[PET-MAD, on structures that it relaxed and DFT didn't] Fe6AlGe (P4/mmm), (112) surface (remark: on (112), O next to Al and Fe, H to Fe): energy of H2O's fragments side by side by a learned potential, which relaxed the structures = -1.71 eV
[PET-MAD, on structures that it relaxed and DFT didn't] YCu₆Si₂ (P4/mmm), (112) surface plane (remark: on (112), O next to Y, H to Si): energy of H2O's fragments side by side by a learned potential, which relaxed the structures = -1.13 eV
[PET-MAD, on structures that it relaxed and DFT didn't] TiTa₃B₄ (Pmm2), (001) surface plane (remark: on the Ti side of (001), O next to Ti, H to B and Ti): energy of H2O's fragments side by side by a learned potential, which relaxed the structures = -2.24 eV
[PET-MAD, on structures that it relaxed and DFT didn't] Ta3Zn3C (Fd-3m), (111) surface (remark: on the Zn side of (111), O next to Ta and Zn, H to Ta): energy of H2O's fragments side by side by a learned potential, which relaxed the structures = -2.90 eV